Simulation summary

InGaO$_{3}$ in R$\bar{3}$, #148, +1% equibiaxial strain in (0001), other strain components zero by HSE06@PBE -> computed band gap E$_{g}$ 3.09 eV [expt.: unstrained InGaO3 (β-Ga2O3 type, C2/m): band gap = 3.3 eV (approximate)]
SnSi$_{11}$ in R3, #146, (0001) biaxial strain, ε = +1.5% by DFT (LDA) -> strain energy per atom 6.079 meV/atom, average in-plane stress (tensile positive) 3.073 GPa
NaKMnF4 in I4mm by DFT (PBEsol) -> V/N 15.5 Å³/atom
In$_{4}$P$_{2}$AsSb in R3m, #160, (0001) biaxial strain, ε = +0.8% by GFN1-xTB (tight binding) -> V/N 28.9 Å³/atom